HSE06 gives MnPd4Al5 (space group P4/mmm) a density of electronic states g(E) within roughly 0.2 eV on either side of the Fermi level of 0.272 states/eV per atom, a near-EF spin polarization of -5.04 % and a largest local magnetic moment (spin contribution) of 3.783 μB.
PBEsol gives Ti3MoIr (space group Cmcm) an E_form of -0.53 eV per atom.
MACE-MPA-0 (machine-learned potential) gives CsRbIn2As2O (space group Cm) a V/N of 29.6 Å³ per atom.
PBEsol predicts that the neutral Vac_Ga defect (site 2 of 3) in Ga3BN2As2 (space group Cm) (32-atom host supercell) has a density of electronic states g(E) within roughly 0.4 eV on either side of the Fermi level of 0.193 states/eV per atom.
HSE06 gives Ga2Al10As3P5Sb4 (space group Cm) (remark: doubtful: it includes the strain energy of another functional's geometry) a formation energy referenced to the P3m1 phases of GaAl5As4Sb2 and GaAl5P4Sb2 of 4.494 meV per atom.
PBEsol predicts that the (110) facet of Ru4RhAl5 (space group P4/m) (film thickness 9.4 Å) has a computed band gap of 0.00 eV.
r²SCAN predicts that the neutral Vac_Nb defect in TiHf2NbC4 (space group P2/m) (32-atom host supercell) has an average nearest-neighbor outward relaxation at the defect site of 0.094 angstrom and a maximum host-atom displacement Δr_max of 0.101 angstrom.
SOGGA gives the Ga_Ta defect in Ta2Co (space group I4/mcm) (1-in-16 replacement) a density of electronic states g(E) within roughly 0.4 eV on either side of the Fermi level of 0.937 states/eV per atom.
LDA predicts that the (010) surface of V2Ru2Ga (space group Cmcm) (10.6 Å film) has a computed band gap of 0.00 eV.
PBEsol gives the S_O defect in CaB2SiO6 (space group R-3) (x_S = 16.7%) a computed widest gap in the density of states around EF of 3.832 eV and a computed E_LUMO − E_HOMO of 3.832 eV.
r2SCAN+rVV10 predicts that the (110) surface of Hf2TiNi (space group P4/mmm) (8.8 Å film) has an E_vac − EF of 3.97 eV.
r²SCAN gives Ir5RhPt2Al8 (space group Fmmm) an E_form of -1.02 eV per atom.
HSE06 predicts that the Cd_Ge defect (6-fold site) in Al6Ge5 (space group R-3c) (1-in-20 replacement) (remark: doubtful: it includes the strain energy of another functional's geometry) has a substitution energy of 1.64 eV.
BEEF-vdW predicts that the (101) facet of Ti5Co3Al2 (space group P4/mmm) (film thickness 11.3 Å) has a density of electronic states g(E) within roughly 0.2 eV on either side of the Fermi level of 1.021 states/eV per atom, a near-EF spin polarization of 15.54 % and a largest local magnetic moment (spin contribution) of 1.062 μB.
r2SCAN+D3(BJ)-ATM+SOC gives the neutral Vac_Ru defect (next to 3 Mo, 8 Ru and 1 W) in ordered W0.25Mo0.75Ru3 (space group P-6m2) (48-atom host supercell) a density of electronic states g(E) within roughly 0.4 eV on either side of the Fermi level of 0.959 states/eV per atom.
WC gives Hf3Mn2Fe (space group P4/mmm) a computed band gap of 0.00 eV.
rev-vdW-DF2 gives Ru7Ir3 (space group P-6m2) a density of electronic states g(E) within roughly 0.4 eV on either side of the Fermi level of 0.875 states/eV per atom.
PBEsol predicts that the neutral Vac_Sn defect (next to 4 Se) in ZrSnSe2S2 (space group P-4) (relative to the pure elements, supercell of 24 atoms) has an E_form of 1.70 eV.
AM05 gives K3ScTa2O9 (space group P-3m1) a density of electronic states g(E) within roughly 0.4 eV on either side of the Fermi level of 0.574 states/eV per atom.
r²SCAN gives MgZn2Al3Sb3Te3 (space group Cm) a formation energy referenced to the R3m phases of ZnAlSbTe and MgAlSbTe of 1.914 meV per atom.
PET-OMat-S (machine-learned potential) gives the (010) facet of HfNb2P (space group Cmcm) (film thickness 9.8 Å) a surface energy per unit area of 2.14 J m⁻².
HSE06 predicts that CaYCuSTe2 (space group Cmcm) has a computed widest gap in the density of states around EF of 1.221 eV and a computed E_LUMO − E_HOMO of 1.221 eV.
PBEsol predicts that the (11-20) surface of GeSi8C (space group R3m) (3.7 Å film) has a computed minimum direct band gap of 0.677 eV.
LDA gives the (110) facet of TlCuHfS3 (space group Cmcm) (film thickness 3.5 Å) (remark: doubtful: it includes the strain energy of another functional's geometry) a surface energy per unit area of 1.02 J m⁻².
optB88-vdW gives the (010) facet of Y2IrSi (space group Amm2) (film thickness 8.3 Å) a density of electronic states g(E) within roughly 0.2 eV on either side of the Fermi level of 0.777 states/eV per atom.
vdW-DF2 gives MgMnF4 (space group C2/c) a net magnetic moment μ of 0.83 Bohr magnetons per atom.
r²SCAN predicts that Ta3TiSi4 (space group Cmc21) has a Ta–neighbour distance averaged over the 7 closest atoms of 2.633 angstrom.
TASK gives the (11-20) surface of Sc4ZnC2Bi (space group P-6m2) (8.4 Å film) an E_vac − EF of 2.09 eV.
PBEsol gives the (10-10) facet of CaAg2In (space group P6_3/mmc) (film thickness 12.3 Å) a density of electronic states g(E) within roughly 0.2 eV on either side of the Fermi level of 0.479 states/eV per atom.
PBEsol predicts that the Cd_Pd defect in A15 V3Pd (space group Pm-3n) (1-in-8 replacement) has a density of electronic states g(E) within roughly 0.4 eV on either side of the Fermi level of 1.314 states/eV per atom.
r²SCAN predicts that the (100) surface of FePdNi3 (space group P-1) (8.2 Å film) has a mean nearest-neighbour distance of 2.414 angstrom, a film thickness measured between the outermost atomic centers of 7.308 angstrom and a closest atom–atom distance of 2.348 angstrom.
PBEsol predicts that Y2InGaAl3N7 (space group Cm) has a V/N of 13.1 Å³ per atom.